Simulation summary

| Crystal | Symmetry | Case | Method | Remark | Result |
|---|---|---|---|---|---|
| zinc indium tin oxide ZnIn2SnO6 | R3, rhombohedral | [0001] axis strained uniaxially by +2.4% | r2SCAN+rVV10 | - | elastic strain energy 3.639 meV per atom; uniaxial stress (tension positive) 4.109 GPa |
| BeZnCdS2Se | P21, monoclinic | - | r2SCAN meta-GGA | - | mass density 4.521 g/cc; average nearest-neighbor distance ⟨dNN⟩ 2.247 angstrom; a 6.655 angstrom; b-axis lattice constant 6.218 angstrom; cell parameter along the c axis 6.717 angstrom; conventional-cell β 119.3 deg |
| Ag3SO4F | P-43m, cubic | - | DFT (PBEsol) | without LO-TO splitting | highest-frequency Γ mode without LO–TO splitting 1018 cm^-1 |
| Cu2VS4 | P-42m | - | mBEEF | - | average DOS within approximately ±0.2 eV of the Fermi level 0.802 states/eV per atom |
| Si2GeSn | Fmm2, orthorhombic | 2 GPa | PBEsol on HSE06 bands+SOC | - | μh (300 K, directional average) 1587 cm²/(V s) |
| Na2SrSbF | P4/mmm, tetragonal | - | DFT (PBEsol) | - | B0 37 GPa |
| ZnAsTe | Pmn21 | - | r2SCAN meta-GGA | - | calculated energy gap 0.00 eV |
| L12 ZrRh3 | Pm-3m | - | DFT-LDA | - | lowest q = 0 optical phonon frequency ν_opt (minus sign if imaginary) 161.6 cm^-1 |
| diamond cubic tin | - | +1% (110) biaxial strain | HSE06 hybrid DFT | - | lowest q = 0 optical phonon frequency ν_opt (minus sign if imaginary) 190.9 cm^-1 |
| potassium palladium telluride K2PdTe2 | Immm, orthorhombic | - | PBEsol+DMFT | - | maximum long-time d-shell magnetic moment in the paramagnetic phase 0.000 Bohr magnetons; largest instantaneous d-electron local moment 0.704 Bohr magnetons |
| YNiSi | P-6m2 | - | HSE06 hybrid DFT | - | average DOS within approximately ±0.2 eV of the Fermi level 0.549 states/eV per atom; average electron speed at the Fermi level 5.193 10⁵ m/s |
| CSi7 | R3, rhombohedral | - | r2SCAN meta-GGA | - | average DOS within approximately ±0.2 eV of the Fermi level 0.095 states/eV per atom |
| Ta2PtAl3 | R-3m | on the lattice of Ta2CoAl3 | r2SCAN+SOC | - | average DOS within approximately ±0.2 eV of the Fermi level 0.399 states/eV per atom |
| Be2Zn5S4Se3 | R3m, rhombohedral | - | r2SCAN meta-GGA | - | electron effective mass m* 0.23 m0 |
| zirconium tantalum aluminum carbide ZrTaAlC | P63mc, hexagonal | at the lattice parameters of TiTaAlC | r2SCAN meta-GGA | - | average nearest-neighbor distance ⟨dNN⟩ 2.311 angstrom; mean bond length between the Zr site and its 3 nearest neighbours 2.224 angstrom |
| intermetallic TaRhRuCu | F-43m, cubic | - | WC | - | volume 14.1 Å³/atom |
| Pb2Cl5F | I4mm | - | vdW-DF | doubtful: it relaxed to a cell whose proportions differ from the given one's by over 8% | electron effective mass m* 0.88 m0 |
| intermetallic Lu2IrNi3 | R-3m, rhombohedral | - | vdW-DF-cx | - | average DOS within approximately ±0.2 eV of the Fermi level 0.925 states/eV per atom |
| praseodymium nickel silicide PrNiSi | P4/nmm, tetragonal | - | SevenNet-0 (machine-learned potential) | - | enthalpy of formation -0.69 eV atom⁻¹ |
| SbGaPAs | R3m, rhombohedral | - | HSE06 hybrid DFT | - | volume 28.7 Å³/atom |
| intermetallic Ni2PdSn | Cmcm, orthorhombic | at the lattice parameters of Ni2AuSn | r2SCAN meta-GGA | - | average DOS within approximately ±0.2 eV of the Fermi level 0.639 states/eV per atom |
| potassium hafnium ruthenium oxide K2HfRuO6 | Fm-3m, cubic | at the lattice parameters of K2NbRuO6 | DFT-LDA | - | average DOS within approximately ±0.2 eV of the Fermi level 0.467 states/eV per atom |
| tungsten rhenium oxide WRe2O8 | P-3m1, trigonal | - | DFT (PBEsol) | - | average DOS within approximately ±0.4 eV of the Fermi level 0.334 states/eV per atom |
| indium aluminum gallium antimonide In3Al2GaSb6 | C2/m, monoclinic | - | BLYP | - | enthalpy of formation 0.02 eV atom⁻¹ |